Simulation summary

According to optB88-vdW//rev-vdW-DF2, the surface reaction CH3CH2OH_ads → CH2CH2OH_ads + H_ads on Ru(0001) with 9.8 × 10¹⁴ cm⁻² of preadsorbed O (1.02 nm² cell) (remark: the same calculation in rev-vdW-DF2 missed its lab check on clean surfaces' barriers; any barrier to entering the layer is left out) has an energy of the transition state relative to the gas-phase reactant of -0.18 eV. According to optB88-vdW//rev-vdW-DF2, the reaction Cu(hfac)2* → Cu(hfac)* + hfac* on Al-terminated θ-CuAl2(001) precovered with 10.9 H per nm² (1.83 nm² cell, hfac: hexafluoroacetylacetonate) (remark: the same calculation in rev-vdW-DF2 missed its lab check on clean surfaces' barriers; the saddle has no imaginary mode on a rigid slab; the surface itself rearranges; the layer rearranges into a higher form than its reference, and a lower one may exist) has an energy of the transition state relative to the gas-phase reactant of -5.29 eV and an energy of the transition state less that on the clean surface, both relative to the gas of 1.02 eV. According to rev-vdW-DF2, the surface reaction MoO2I2_ads → MoOI2_ads + O_ads on Mo(110) with 10.7 × 10¹⁴ cm⁻² of preadsorbed Si (1.12 nm² cell) (remark: this method missed its lab check on clean surfaces' barriers; the surface itself rearranges; the layer rearranges into a higher form than its reference, and a lower one may exist; DFT didn't follow the whole path; a reactant or product has no intact minimum) has an energy of the transition state relative to the gas-phase reactant of -3.32 eV and an energy of the transition state less that on the clean surface, both relative to the gas of 2.54 eV. At the r2SCAN+rVV10//rev-vdW-DF2 level, the reaction H2O2* → 2 OH* on Ir(111) precovered with 2.5 Me-amd per nm² (1.61 nm² cell, Me-amd: N,N'-dimethylacetamidinate) (remark: the same calculation in rev-vdW-DF2 missed its lab check on clean surfaces' barriers; any barrier to entering the layer is left out) shows an energy of the transition state relative to the gas-phase reactant of -0.80 eV. At the r2SCAN+rVV10//rev-vdW-DF2 level, the reaction TiCpCl3* → Ti(cyclo[CCHCHCHCH])Cl3* + H* on Al-terminated γ-TiAl(110) precovered with 17.5 Al per nm² (1.37 nm² cell) (remark: the same calculation in rev-vdW-DF2 missed its lab check on clean surfaces' barriers; the barrier may be too low, as DFT didn't follow the whole path; the saddle is mainly another motion than the bond's breaking; the slab's lower magnetic state isn't used) shows an energy of the transition state relative to the gas-phase reactant of 0.03 eV. At the RPBE//rev-vdW-DF2 level, the splitting of surface-bound Si2Cl6 into surface-bound SiCl2SiCl3 and one chlorine adatom on the Si termination of C54-TiSi2(111) precovered with CH3CH(CH3)O at an areal density of 3.7 nm⁻² (1.36 nm² cell) (remark: the surface itself rearranges; the barrier may be too low, as DFT didn't follow the whole path) shows an energy of the transition state relative to the gas-phase reactant of 1.44 eV. At the optB88-vdW//rev-vdW-DF2 level, the reaction Ni(iPr-amd)2* → Ni(CH3CH(CH3)NC(CH3)NC(CH3)CH3)(iPr-amd)* + H* on Al/Ni-terminated NiAl(110) precovered with 8.5 H per nm² (1.64 nm² cell, iPr-amd: N,N'-diisopropylacetamidinate) (remark: the same calculation in rev-vdW-DF2 missed its lab check on clean surfaces' barriers; the barrier may be far too high, as the path may not begin at the reactant's lowest pose; the surface itself rearranges; any barrier to entering the layer is left out) shows an energy of the transition state relative to the gas-phase reactant of -1.12 eV. According to optB88-vdW//rev-vdW-DF2, the reaction Rh(CH2CHCHCH2)(Cp)* → Rh(CH2CHCHCH2)* + (Cp)* on Rh(111) precovered with 12.7 H per nm² (1.57 nm² cell) (remark: the same calculation in rev-vdW-DF2 missed its lab check on clean surfaces' barriers) has an energy of the transition state relative to the gas-phase reactant of -1.95 eV and an energy of the transition state less that on the clean surface, both relative to the gas of 0.87 eV. At the RPBE//rev-vdW-DF2 level, the reaction NiCp(NO)* → Ni(NO)* + (Cp)* on Ni/Si-terminated NiSi(111) precovered with 4.3 I per nm² (1.16 nm² cell) (remark: the saddle has no imaginary mode on a rigid slab; the layer rearranges into a higher form than its reference, and a lower one may exist; DFT didn't follow the whole path; the saddle is mainly another motion than the bond's breaking; further bonds break past the saddle) shows an energy of the transition state relative to the gas-phase reactant of 1.98 eV and an energy of the transition state less that on the clean surface, both relative to the gas of 1.78 eV. At the rev-vdW-DF2 level, MoO2Cl2(ads) → MoO2Cl(ads) + Cl(ads) on Si-terminated Mo3Si(110), CH3-precovered at 7.4 nm⁻² (1.35 nm² cell) (remark: this method missed its lab check on clean surfaces' barriers; the layer has a lower arrangement that the search missed; the saddle has no imaginary mode on a rigid slab; the surface itself rearranges; the layer rearranges into a higher form than its reference, and a lower one may exist) shows an energy of the transition state relative to the gas-phase reactant of -0.48 eV and an energy of the transition state less that on the clean surface, both relative to the gas of 2.19 eV. At the r2SCAN+rVV10//rev-vdW-DF2 level, the reaction CoCp(CO)2* → Co(CO)2* + (Cp)* on Co/Si-terminated CoSi(100) precovered with 6.4 Cl per nm² (1.56 nm² cell) (remark: the same calculation in rev-vdW-DF2 missed its lab check on clean surfaces' barriers; the surface itself rearranges; the energy of spin polarization is rev-vdW-DF2's; the layer rearranges into a higher form than its reference, and a lower one may exist; any barrier to entering the layer is left out; DFT didn't follow the whole path; the slab's lower magnetic state isn't used) shows an energy of the transition state relative to the gas-phase reactant of 0.31 eV. According to rev-vdW-DF2, the reaction SiH3CH3* → CH3* + SiH3* on Si-terminated PtSi(011) (axes b < a < c) precovered with 5.1 F per nm² (1.58 nm² cell) (remark: this method missed its lab check on clean surfaces' barriers) has an energy of the transition state relative to the gas-phase reactant of 1.70 eV.